DFT results

ordered Sn<sub>0.125</sub>Si<sub>0.875</sub> (Cm), ε_[100] = +1.5%, uniaxial by GFN1-xTB (tight binding) => energy relative to the unstrained cell 1.648 meV/atom, uniaxial stress, positive in tension 1.535 GPa
HgAsSe<sub>2</sub> (R-3m) by WC => density of states within about 0.2 eV of the Fermi level 0.451 states/eV per atom, mean Fermi velocity 7.673 10⁵ m/s
ordered Sn<sub>0.5</sub>Si<sub>0.5</sub>O<sub>2</sub> (Cmmm), -1.5% isotropic strain within the (001) plane by rigid-ion Morse (force field) (remark: without LO-TO splitting) => highest zone-center phonon 973 cm-1
In<sub>2</sub>GaAlO<sub>6</sub> (P-6m2), -0.75% isotropic strain within the (0001) plane by PBE0@PBE => calculated smallest direct gap 4.242 eV
ordered Hf<sub>0.5</sub>Zr<sub>0.5</sub>S<sub>2</sub>, atomically thin sheet, +1% in-plane uniaxial strain perpendicular to the shortest lattice vector by PET-OMAD-S (machine-learned potential) => energy relative to the unstrained cell 0.819 meV/atom, uniaxial stress, positive in tension 0.693 N/m
IrCo3GeSi3 (R3), +3% uniaxial strain along [11-20] by PBEsol => volume 11.8 Å³/atom
LiBiTi<sub>2</sub>O<sub>6</sub> (R3), -1% isotropic strain within the (0001) plane by r2SCAN => calculated band gap 3.01 eV
AuCo<sub>2</sub>Sn (P-6m2), treated as non-magnetic by LAK (remark: doubtful: it includes the strain energy of another functional's geometry) => energy relative to the ferromagnetic start 598.5 meV per Co atom
HgCdSeTe (R3m) by PBEsol => volume 24.8 Å³/atom
FeCoPd (I4mm) by PBEsol => mean Fermi velocity 3.130 10⁵ m/s, spin polarisation near the Fermi level -62.87 %, largest spin moment on one atom 2.753 μB, Drude plasma energy (mean over directions) 5.642 eV, Drude plasma energy (in the basal plane) 6.005 eV, Drude plasma energy (along c) 4.835 eV
W<sub>5</sub>MoN<sub>6</sub> (Imm2), +4.5% biaxial strain parallel to (001), zero out-of-plane strain by PET-OMAD-S (machine-learned potential) => energy relative to the unstrained cell 94.90 meV/atom, mean in-plane stress, positive in tension 30.74 GPa
ordered Cd<sub>0.5</sub>Zn<sub>0.5</sub>S (P-4m2), -0.5% isotropic strain within the (110) plane by RPBE => volume 24.1 Å³/atom